Computed values

Compound & Space group & System & Functional & Remark & Result \\
\hline
the gas-phase dissociative ionization e⁻ + CrO2(NMe2)2 → CrO2(NMe2)⁺ + NMe2 + 2 e⁻ & - & - & r2SCAN-D4//ωB97X-D3(BJ) & not checked against measurements; the double hybrid and the other functionals disagree & thermochemical threshold at 0 K 11.15 eV \\
(111)-oriented BAs surface & F$\bar{4}$3m & 19.3 Å slab, relaxed in the 1×1 cell, cut between atomic planes 2.07 Å apart, with B outermost on one side and As on the other & r2SCAN meta-GGA & may depend on the slab's thickness & WF (on the side cut with B outermost) 4.58 eV; WF (on the side cut with As outermost) 5.39 eV \\
α-cristobalite SiO$_{2}$(101) surface with 4.9 single silanol groups per nm² & - & band of the umbrella of CH3 bonded to Si (3 modes per cell) at the reacting site before the step O-SiMe3* + WF6 → O-WF5* + SiMe3F (earlier: SiMe3(NMe2) binds at O-H and loses NMe2 as HNMe2), 1.6 nm² cell & GGA-PBEsol & such values missed their lab check in r2SCAN+rVV10 & intensity-weighted harmonic frequency ΣI_iω_i/ΣI_i 1216 cm-1 \\
cubic Y2O3 & Ia-3 & Bi on Y's site, charge -3, spin 1/2, on the Y site with 6 O at a mean 2.28 Å, about C1 symmetry, nucleus: O with 3 Y at 2.13 to 2.25 Å, 2.85 Å from the atom with the most spin & DD-PBE0 on HSE06 geometries & this charge is never the stable one & isotropic part of the ¹⁷O hyperfine tensor -49.1 MHz; anisotropic ¹⁷O hyperfine coupling constant b (A∥ = a + 2b) -10.3 MHz; electric quadrupole interaction constant eQV_zz/h of O-17 -1.31 MHz; atomic spin population (Voronoi partitioning) 0.083 electrons \\
Ge(100)-(2×1), with one OH and one H on each dimer, and every OH on the same side of the row & - & etch step (*Ge)2(*GeH)Ge(OH) + HBr(g) → (*Ge)2GeBr(OH) + *GeH2 (HBr breaking the Ge-Ge dimer bond), at the Ge that starts bonded to O at 1.80, Ge at 2.44, Ge at 2.45 and Ge at 2.51 Å, whose 2.51 Å bond breaks, 1.28 nm² cell & HSE06-D3(BJ)//r2SCAN+rVV10 with a ωB97M-V cluster correction & not checked against measurements & ΔE (separated reactants → product) -0.87 eV \\
amorphous ternary oxide containing indium and zinc in a mole ratio of 1 to 1 & - & In atom (bonded to 4 O; 3.79 Å from the defect) at an O vacancy holding two H (charge +2; as one H on metal and a hydroxyl; the missing O was bonded to 3 In and 1 Zn; nearest metals Zn at 1.8 Å, In at 2.2 Å, In at 2.3 Å, In at 2.8 Å and In at 3.0 Å) & r2SCAN meta-GGA & not checked against measurements; a learned potential made the glass; without the cell's charged background, about 0.2 eV higher per unit of positive charge; with the core hole its sign may differ & initial-state In 1s core-level shift (CLS) from the mean In binding energy in the defect-free film -0.01 eV; change in the atom's initial-state In 1s binding energy on introducing the defect -0.01 eV \\
zinc-blende GaAs & F-43m & Sn on Ga's site next to a vacancy of Ga, net spin 1 μB at charge -1 and 0 μB at charge -2 & DD-r2SCAN & - & mass-weighted displacement ΔQ between charge states -1 and -2 2.97 amu^½ Å; largest atom displacement on changing charge state, -1/-2 0.20 Å \\
bare TiO$_{2}$(110) in the rutile structure & - & ordered monolayer of the phosphonic acid C12H11O3P (R-PO(OH)2 → RPO3H* + H*, R = biphenyl-4-yl, H* on a surface anion), 2.61 molecules per nm², 1 per cell & rev-vdW-DF2 & this kind of calculation missed its lab check; sensitive to the slab's thickness; such changes were mostly too negative & change in work function after coating, taken as the vacuum-level step with band bending neglected -1.22 eV \\